First-principles data

tetragonal Ru2Ge3 (space group P-4c2), +1.5% biaxial strain in the (001) plane; PBEsol; calculated minimum vertical band gap 0.222 eV; vs measured: unstrained Ru2Ge3 (tetragonal (high-temperature), P-4c2): band gap 0.34 eV (high-temperature phase, from resistivity, resistivity vs temperature)
cubic Sc2SnSe4 (space group Fd-3m); LDA; calculated minimum vertical band gap 0.723 eV
trigonal Li2BaSe2 (space group P-3m1), on the lattice of Li2BaS2; PBE0; calculated minimum vertical band gap 4.325 eV
monoclinic LiTeO3F (space group C2/m); HSE06+D3(BJ); calculated minimum vertical band gap 4.507 eV; arithmetic mean of the Voigt and Reuss shear moduli 12.93 GPa; Hill-averaged Young's modulus 32.29 GPa; polycrystalline Poisson's ratio ν (Hill average) 0.249
cubic Rb2AgAlBr6 (space group Fm-3m); HSE06; calculated minimum vertical band gap 2.418 eV
monoclinic MgSbO2F (space group P21/m), +1% uniaxial strain along [001]; HSE06; calculated minimum vertical band gap 4.849 eV
In5AlAs6 (space group P-4m2); revTPSS (remark: doubtful: the gap is so narrow that the bands may be crossed or inverted); calculated minimum vertical band gap 0.129 eV
anduoite (ruthenium diarsenide), +2% uniaxial strain along [001]; LDA; calculated minimum vertical band gap 0.771 eV